Simulation summary

Cl substituting for Ti at the metastable form of the coincidence interface of C54 TiSi2(001) with N-terminated wurtzite AlN(000-1), substituting for Ti 0.9 Å from the interface plane, one solute atom per 0.79 nm², matched at 4:9 surface cells, rotated by 0.1°, AlN strained by 2.5% and 1.9%, with a the shortest axis and c the longest by DFT (r2SCAN) (remark: not checked against measurements; an idealized interface, with no sites tried inside the AlN; the clean interface may be only metastable; the solute relaxes over 1 Å off that site) -> segregation energy relative to a substitutional site in bulk TiSi2 (negative = favorable segregation) -4.13 eV
Cl_Ti at the (113) twin boundary in C54 TiSi2, substituted atom: Ti, distance to boundary plane: 0.2 Å, area per solute: 0.72 nm², axis convention: a < b < c by DFT (r2SCAN) (remark: not checked against measurements; the solute relaxes over 1 Å off that site) -> segregation energy relative to a substitutional site in bulk TiSi2 (negative = favorable segregation) -1.96 eV
B substituting for Si at the coincidence interface of C54 TiSi2(001) with Ta-terminated WC-type TaN(0001), substituting on the most compressed Si site, one solute atom per 1.38 nm², matched at 7:19 surface cells, rotated by 4.2°, TaN strained by -1.2% and -1.8%, with a the shortest axis and c the longest by DFT (r2SCAN) (remark: not checked against measurements; an idealized interface, with no sites tried inside the TaN; the host has moments that may be an artifact) -> segregation energy relative to a substitutional site in bulk TiSi2 (negative = favorable segregation) -0.47 eV
S substituting for Si at the coincidence interface of C54 TiSi2(001) with Ru(0001), substituting on the most open Si site, one solute atom per 0.79 nm², matched at 1:3 surface cells, rotated by 29.9°, Ru strained by 2% and 1.4%, with a the shortest axis and c the longest by DFT (r2SCAN) (remark: not checked against measurements; an idealized interface, with no sites tried inside the Ru) -> segregation energy relative to a substitutional site in bulk TiSi2 (negative = favorable segregation) -0.19 eV
Mn substituting for Si at the coincidence interface of C54 TiSi2(001) with Si-terminated 3C-SiC(111), substituting on the most compressed Si site, one solute atom per 0.59 nm², matched at 3:7 surface cells, rotated by 10.7°, SiC strained by 1.6% and 1%, with a the shortest axis and c the longest by DFT (r2SCAN) (remark: not checked against measurements; an idealized interface, with no sites tried inside the SiC) -> segregation energy relative to a substitutional site in bulk TiSi2 (negative = favorable segregation) -1.25 eV
Si substituting for Ti at the coincidence interface of C54 TiSi2(001) with two sheets of graphene, substituting on the most compressed Ti site, one antisite atom per 0.59 nm², matched at 1:4 surface cells, rotated by 0.1°, graphene strained by -2.8% and -3.4%, with a the shortest axis and c the longest by r2SCAN+rVV10 (remark: not checked against measurements; an idealized interface, with no sites tried inside the graphene; the antisite atom relaxes over 1 Å off that site) -> segregation energy relative to a substitutional site in bulk TiSi2 (negative = favorable segregation) -2.68 eV